DFT results

rhombohedral Cd₇Se₅Te₂ (#160), Hg_Cd center (site 7 of 7), 1 of 21 replaced / HSE06 hybrid DFT (remark: doubtful: it includes the strain energy of another functional's geometry) / substitution energy: 0.85 eV
monoclinic LaY₂AlC (#10), Ba_La center, 1 of 6 replaced / MACE-MPA-0 (machine-learned potential) / substitution energy: 1.58 eV